compound  case  method  remark  result
reaction cyclo[CCCHCHCH]* → CCHCHCHC* on Ru/Si-terminated CsCl-type RuSi(110)  -  optB88-vdW//rev-vdW-DF2  the same calculation in rev-vdW-DF2 missed its lab check  reaction barrier measured from the adsorbed reactant 0.93 eV
gallium zinc oxide (amorphous, 5 Ga per 1 Zn)  O atom (bonded to 2 Ga and 1 Zn; 3.66 Å from the defect) at an O vacancy holding one H (charge -1; as H on metal; the missing O was bonded to 3 Ga; nearest metals Ga at 1.6 Å, Ga at 1.8 Å, Ga at 2.1 Å, Ga at 3.4 Å and Ga at 3.4 Å)  r2SCAN  not checked against measurements; a learned potential made the glass; metals trap two of the electrons, and in HSE06 such forms are almost never as stable as charge +1; without the cell's charged background, about 0.2 eV higher per unit of positive charge; with the core hole its sign may differ  O 1s binding energy shift in the initial-state approximation, relative to the O mean in the pristine film -0.59 eV; initial-state chemical shift of the O 1s XPS binding energy from the same atom's defect-free value 0.01 eV
F on O's site in amorphous In-Zn oxide (In:Zn = 1:5)  charge +1, as a fluoride ion, with F bonded to Zn at 2.00 Å, Zn at 2.05 Å, Zn at 2.06 Å  r2SCAN  a learned potential made the glass  ω_max of the defect (harmonic, host fixed) 404 cm^-1; net Bader charge of that fluorine atom -0.79 e
clean 2×1-reconstructed Si(001) surface with one Sb atom at the nearest like surface site to which the reaction site is not bonded  reaction GeH4(g) → GeH3* + H* (dissociative adsorption) at the two atoms of one dimer (bare Si and bare Si), 2.36 nm² supercell  r2SCAN+rVV10  this method missed its lab check on barriers  E_a (relative to the adsorbed state) 0.33 eV; transition state energy with respect to the isolated reactants -0.08 eV; activation energy of the reverse reaction 2.38 eV
sinoite (disilicon dinitride oxide)  substitutional Ag impurity at the Si site  DD-RSH-CAM  -  d_min(Ag–O), q = -2 1.98 Å; off-centre displacement of the Ag atom at charge -2 0.50 Å; d_min(Ag–O), q = -3 2.05 Å; off-centre displacement of the Ag atom at charge -3 0.67 Å; d_min(Ag–N), q = -5 2.25 Å; off-centre displacement of the Ag atom at charge -5 0.95 Å
clean Cu(111) compared with amorphous SiO2 with an OH density of 4.1 nm⁻²  initial uptake of (cyclopentadienyl)tris(dimethylamido)hafnium after the inhibitor 1-hexyne (100 Pa; a layer with a one-molecule gap in each cell wherever it stays), 10 Pa precursor partial pressure  transition-state theory on optB88-vdW//r2SCAN+rVV10 (no better than guessing on published processes)  r2SCAN+rVV10 missed its lab check on sticking probabilities; first steps on ideal surfaces, not a film's selectivity; one patch of a glass that a learned potential made; the slab has a lower form; this approach missed its lab check on selectivity; uptake on Cu(111) is rough  lg of the substrate-to-substrate uptake rate ratio, Cu(111) divided by SiO2, T = 150 °C -0.1; lg of the substrate-to-substrate uptake rate ratio, Cu(111) divided by SiO2, T = 250 °C -28.0; lg of the substrate-to-substrate uptake rate ratio, Cu(111) divided by SiO2, T = 350 °C -24.5
abstraction reaction BCl3 + SiCl3 → BCl2 + SiCl4 in the gas phase  -  PBE0-D3(BJ)//ωB97X-D3(BJ)  the same calculation in ωB97M-V missed its lab check on activation energies  enthalpy barrier at 298 K with respect to the free reactants on the doublet potential energy surface 50.2 kJ/mol
zinc-blende SiGe  missing Ge atom, an ordered alloy, charge -3, spin 1/2, about C2v symmetry, nucleus: Ge with 4 Si at 2.41 to 2.46 Å, 4.35 Å from the atom with the most spin, mean of 4 alike  DD-PBE0 on HSE06 geometries  a lower, rearranged state exists; the state is in doubt; the isotropic part lacks core polarization  a_iso(⁷³Ge) -5.45 MHz; anisotropic ⁷³Ge hyperfine coupling constant b (A∥ = a + 2b) -0.81 MHz
a free-standing (01-12) film of 5 cation layers cut from α (corundum, R-3c) Al2O3  indexed on a 4.8 × 4.8 × 13.0 Å cell, bare  one-shot HSE06 on r2SCAN+rVV10 orbitals and geometries  not checked against measurements; the k-mesh can miss a band edge  electron affinity from the bulk band edge for the surface with the higher vacuum level 1.77 eV; χ (bulk CBM, lower-E_vac side) -0.09 eV
gas-phase reaction e + CoF3 → CoF2 + F⁺ + 2e  -  B2GP-PLYP-D3(BJ)//ωB97X-D3(BJ)  not checked against measurements  thermochemical threshold at 0 K 20.14 eV
clean Si(001)-2x1 with its in-plane lattice constant changed by +3.0%  reaction Sn (adatom) + Si (top layer) → Sn (top layer) + Si (adatom) (incorporation of an adatom), 2.51 nm² supercell  rev-vdW-DF2//r2SCAN+rVV10  not checked against measurements; includes a rearrangement of the surface  incorporation energy (negative if favorable) 0.25 eV
pair of neutral Co and Hf atoms in vacuum  lowest state found, impact parameter b = 0, vs. E_cm  scalar-relativistic r2SCAN  not checked against measurements  turning-point distance for a collision energy of 300 eV 0.837 Å; turning-point distance for a collision energy of 1000 eV 0.636 Å; turning-point distance for a collision energy of 3000 eV 0.4626 Å
wurtzite Al0.67Sc0.33N with Mg on 12.5% of the cation sites and compensating vacancies on 4.17% of the N sites  stress-free, one quasi-random Al26Sc16Mg6N46 cell  PBEsol  the same calculation in r2SCAN+rVV10 missed its lab check  in-plane optical dielectric constant (perpendicular to c) 5.55; optical dielectric constant along the c-axis 6.10
alpha-quartz silica  Cu interstitial, total magnetization (μB): 0 for q = +1, 1 for q = 0  HISS  one charge is never the lowest (negative U); one vibration describes it poorly; from an extrapolated curve; such values missed their lab check  Huang–Rhys factor for lattice relaxation after the charge-state change +1 → 0, evaluated in charge state 0 79
gas-phase dissociative electron attachment e⁻ + GaHEt2 → GaEt2⁻ + H  -  CCSD(T)//ωB97X-D3(BJ)  not checked against measurements  thermochemical threshold at 0 K 2.31 eV
clean (110) surface of molybdenum  reaction Ru(tmm)(CO)3 → C7H5O3Ru* + H* (by C-H scission; Ru(tmm)(CO)3 = tricarbonyl(trimethylenemethane)ruthenium) at a full inhibitor layer of acetylacetone (enol) (bound by Hacac → C5H7O2* + ½ H2; 3.3 per nm²), 1.54 nm² supercell, gas pressure 10 Pa  transition-state theory on r2SCAN+rVV10  not checked against measurements; with estimated vibrations  lg(A/s⁻¹) for the forward reaction of the adsorbed reactant, T = 250 °C 10.6; log10 k_fwd (k_fwd in s⁻¹, adsorbed reactant) at 250 °C -16.4
gaseous Sc(MeCp)2  name: bis(methylcyclopentadienyl)scandium  binary-encounter-Bethe (BEB) theory on Hartree-Fock orbitals with an ωB97M-V threshold  not checked against measurements; Hartree-Fock's electronic state may differ from DFT's  peak total electron-impact ionisation cross-section 31.3 Å²; electron energy at the peak of the ionisation cross section 72 eV
near-interface N dangling bond back-bonded to three Ga for Si3N4 on polar GaN faces  0.9 Å into the GaN from interface 2, the N face, (000-1), of GaN against Si3N4, total charge 0, reaction: N-H + H′2 → N-H′ + HH′  HISS + transition-state theory with a kT/h prefactor  one path at one site in one model; more than one step, with one saddle converged; not checked against measurements  log10(k_f/s⁻¹) with zero-point energy correction at 125 °C -15.3; log10(k_f/s⁻¹) with zero-point energy correction at 400 °C -3.5; log10 of the backward rate constant in s⁻¹, including ZPE correction, at 125 °C -6.4; log10 of the backward rate constant in s⁻¹, including ZPE correction, at 400 °C 1.7
gas-phase ion-pair formation e⁻ + GaCpCl2 → GaCl2⁻ + Cp⁺ + e⁻  -  ωB97M-V//ωB97X-D3(BJ)  not checked against measurements  thermochemical threshold at 0 K 7.79 eV
B in fcc Rh (at the Σ3 (111)[1-10] coherent twin STGB)  interstitial occupancy, solute areal density of 1.33×10¹⁴ cm⁻²  r2SCAN + Landauer transport  this method missed its lab check on pure metals' clean boundaries; the solute hardly binds there; the solute's site lies off the boundary plane; may not be converged  impurity-induced excess boundary resistance (resistance × area) 0.0257 fΩ m²; ASR (area-specific resistance) 0.0994 fΩ m²; mean reflection coefficient for electrons 18.0 %; specific Landauer conductance (per unit area) 1.814 ×10¹⁵ S/m²
otherwise H-covered Si(001)-2×1  band of the bend of SiH bonded to Ge and two Si (2 modes per cell) at the reacting site after the step Si2H6(g) → Si2H5* + H* (at the two atoms of one dimer (bare Si and bare Ge)), 2.4 nm² cell  r2SCAN+rVV10  the product may have lower forms  mean harmonic wavenumber weighted by IR intensity 620 cm^-1; harmonic band position after H → D exchange 460 cm^-1
O vacancy near the HfO2/SiO2/Si0.75Ge0.25(001) interface (Si0.75Ge0.25 strained to Si)  0.3 Å into the Si0.75Ge0.25 from interface 1, the upper (001) face of Si0.75Ge0.25 against SiO2, total charge 0, reaction: Si-Si + NH3 → Si-NH2 + H-Si  r2SCAN + transition-state theory with a kT/h prefactor  one path at one site in one model; not checked against measurements  log10(k_f/s⁻¹) with zero-point energy correction at 125 °C -32.1; log10(k_f/s⁻¹) with zero-point energy correction at 400 °C -13.5; log10 of the backward rate constant in s⁻¹, including ZPE correction, at 125 °C -3.4; log10 of the backward rate constant in s⁻¹, including ZPE correction, at 400 °C 3.5
gaseous Ni(CO)(PMe3)  name: carbonyl(trimethylphosphine)nickel  ωB97X-D3(BJ)  -  Ni(center)–C(ligand) distance 1.731 Å; internuclear separation R(Ni–P) 2.200 Å; θ(C–Ni–P) 179 °
V_O defect in the interface region of a-HfO2 on a-InGaZnO4  mixed Ga/Hf/Zn coordination (1/2/1), 0.8 Å inside a-HfO2 from interface 1  HISS  one site in one model; one charge is only metastable; includes a wider rearrangement of the stack; not converged with the cell's size; the same calculation in HSE06 missed its lab check  +1/0 CTL referenced to the VBM of amorphous InGaZnO4 4.03 eV
gas-phase reaction e + SnClBr → SnBr + Cl⁺ + 2e  -  B2GP-PLYP-D3(BJ)//ωB97X-D3(BJ)  not checked against measurements  thermochemical threshold at 0 K 16.75 eV
Zr-doped SrTiO3 perovskite (1 Zr replacing Ti per 4 f.u.)  P1 structure, (001) film constrained to the SrRuO3 lattice  PBEsol  not checked against measurements; functionals give different space groups; for one orientation of the dopants  wavenumber of the lowest-lying optic mode at the Brillouin-zone centre (20-atom cell, no LO–TO splitting) 32 cm^-1; highest optic-mode wavenumber at the Brillouin-zone centre (cell of 20 atoms, LO–TO splitting omitted) 820 cm^-1
amorphous mixed oxide of indium, gallium and zinc in the atomic proportions 5:1:3  O atom (of a hydroxyl; neighbours In at 2.13 Å (which has 6 O), In at 2.15 Å (4 O), In at 2.31 Å (5 O); H at 0.992 Å; 0.99 Å from the defect) at interstitial H (charge -1; as a hydroxyl; nearest metals Ga at 2.4 Å, In at 2.4 Å, In at 2.7 Å, Ga at 2.9 Å and In at 2.9 Å)  r2SCAN  such values missed their lab check; a learned potential made the glass; the structure isn't a minimum in HSE06; metals trap two of the electrons, and in HSE06 such forms are almost never as stable as charge +1; includes a lasting rearrangement of the glass  ¹⁷O quadrupolar coupling constant C_Q -4.42 MHz; electric field gradient asymmetry parameter 0.72
the reaction Ni(iPr-amd)2(g) + 2 SiH3CH3(g) → NiSi2(s) + 2 CH3CH(CH3)NC(CH3)NC(CH3)CH3(g) + 3 H2(g) + 2 CH4(g)  iPr-amd: N,N'-diisopropylacetamidinate  ωB97M(2) with measured sublimation enthalpies and rev-vdW-DF2's formation energy of the solid  the same calculation in ωB97M-V missed its lab check  enthalpy change of the reaction at 298 K -0.91 eV
gas-phase dissociation OtBu → Me2CO + CH3  parent molecule: tert-butoxyl radical  ωB97M-V//ωB97X-D3(BJ)  not checked against measurements  bond dissociation energy (BDE) at 0 K 0.11 eV
borophosphosilicate glass (Si28B6P4O75, B:P:Si = 3:2:14)  reaction B-O + HCl → B-Cl + H-O of one molecule with one B-O bond, at one 1.37 Å bond picked for a low transition state, with the attacked B bonded to 3 O, and the leaving O to 1 B and 1 Si at an angle of 118° to the bond, at the transition state  r2SCAN+rVV10  the glass is a bond-switching model; the attacked bond doesn't fully break  ν_imag (rest of the glass frozen) 549 cm^-1; internuclear distance r between the attacked boron and the leaving oxygen 1.52 Å; B(attacked)–Cl(molecule) distance 2.28 Å; Cl–H distance (Cl from the molecule, H the transferred atom) 1.72 Å; interatomic distance between the departing O and the migrating H 1.10 Å
the reaction CHCHCHCH* → CHCHCCH* + H* on Si-terminated hexagonal MoSi2(10-11)  -  optB88-vdW//rev-vdW-DF2  the same calculation in rev-vdW-DF2 missed its lab check  reaction barrier measured from the adsorbed reactant 0.90 eV
CCN* dissociation into CN* and C* on the Al/Co-terminated CoAl(110) surface  -  rev-vdW-DF2  not checked against measurements  energy of reaction with all species adsorbed separately -0.58 eV